DFT results

Crystal; Space group; Theory; Remark; Speed of sound (shear waves, polycrystal) [km/s]; Debye temperature from elastic wave velocities [K]; measured
monoclinic Ba2Ca2Ag4AsP3; Cm; PBEsol; -; 2.513; 293.0; -
orthorhombic CsBaBr3; Pnma; HISS; -; 1.235; 118.5; -
YScW10; C2/m; PET-MAD-S 1.6 (machine-learned potential); -; 2.594; 335.1; -
monoclinic Fr2Ag5AuS4; C2/m; PET-MAD-S 1.6 (machine-learned potential); doubtful: it relaxed to a cell whose proportions differ from the given one's by over 8%; 1.128; 117.9; -
monoclinic Mg2Zn2Se3Te; Cm; PBEsol; -; 2.020; 228.8; -
tetragonal CoGa2Se4; I-42m; r2SCAN; -; 2.299; 264.2; -
orthorhombic In2Ga2P3As; Cmm2; PBEsol; -; 2.837; 329.2; -
WMoRuPt; Pmmm; PBEsol; -; 3.301; 446.7; -
cubic ZrO2; Fm-3m; PBEsol; -; 4.186; 629.9; ZrO2 (phase not stated): transverse speed of sound 3660 m/s, or 3.66 km/s (ceramic, sample density 5.70 g/cm3)
hexagonal TiPtSi; P63mc; PBEsol; -; 2.752; 371.7; -
Sr4N2Se; Cmcm; PBEsol; -; 2.448; 284.0; -
Cs2Al2SeS3; Pm; PBEsol; -; 1.354; 139.4; -